Simulation summary

Crystal & Space group & Case & Method & Result \\
\hline
Tb$_{2}$O$_{2}$Te & I4/mmm, no. 139 & (101) face, 3.7 Å film & PBEsol & mean nearest-neighbour distance 2.289 Å; film thickness (nucleus to nucleus) 2.052 Å; shortest interatomic distance 2.107 Å \\
Zn2TaN3 & Cmc21 & (100) surface, 4.9 Å film & HSE06 & mean nearest-neighbour distance 1.917 Å; film thickness (nucleus to nucleus) 3.093 Å; shortest interatomic distance 1.894 Å \\
SrAu$_{2}$SiSe$_{4}$ & I222, no. 23 & (100) face, 16.4 Å film & r2SCAN & mean nearest-neighbour distance 2.436 Å; film thickness (nucleus to nucleus) 16.83 Å; shortest interatomic distance 2.248 Å \\
Fe$_{3}$Ga$_{2}$ & R$\bar{3}$m, no. 166 & (10$\bar{1}$1) face, 8.3 Å film & r2SCAN & mean nearest-neighbour distance 2.447 Å; film thickness (nucleus to nucleus) 7.949 Å; shortest interatomic distance 2.387 Å \\
Y6Al2C & - & (111) film, about 11 Å thick (on the ordered crystal's own axes), with Sn for the outermost Al & PBEsol & mean nearest-neighbour distance 2.590 Å; separation of the outermost nuclei along the surface normal 8.384 Å; distance from a substituted site to the nearest host atom in the film 3.338 Å \\
MgCdHg$_{3}$Te$_{5}$ & Imm2, no. 44 & (010) face, 6.9 Å film & r2SCAN & mean nearest-neighbour distance 2.787 Å; film thickness (nucleus to nucleus) 5.124 Å; shortest interatomic distance 2.735 Å \\
Mg3HfNi4 & P4/mmm & (110) surface, 8.7 Å film & r2SCAN & mean nearest-neighbour distance 2.548 Å; film thickness (nucleus to nucleus) 6.902 Å; shortest interatomic distance 2.497 Å \\
LaNiGe & P4/nmm, no. 129 & (100) face, 6.3 Å film & r2SCAN & mean nearest-neighbour distance 2.552 Å; film thickness (nucleus to nucleus) 4.535 Å; shortest interatomic distance 2.384 Å \\